exchange reaction SnCl₄(g) + SiF₄(g) → SnCl₃F(g) + SiClF₃(g) | PW6B95-D3(BJ)//ωB97X-D3(BJ) (remark: not checked against measurements) | ΔH‡(298 K) relative to separated reactants on the singlet surface 119.4 kJ/mol